T-phase (P42/nmc) Hf0.5Zr0.5O2 (101) film with 6 layers of metal ions and vacuum on both sides, indexed on a 3.6 × 3.6 × 5.2 Å cell, Hf and Zr in alternate planes, bare, doped with 1 Be for Hf and 1 O vacancy per 45 Å² cell, dopants in the outermost cation layer / one-shot HSE06 on r2SCAN+rVV10 orbitals and geometries (remark: the same calculation in r2SCAN+rVV10 missed its lab check; the doped film is only metastable; the doped film is only metastable with the dopants in the middle; includes a rearrangement of a face with the dopants in the middle) / Be segregation energy relative to the film centre, negative when favourable -1.486 eV per Be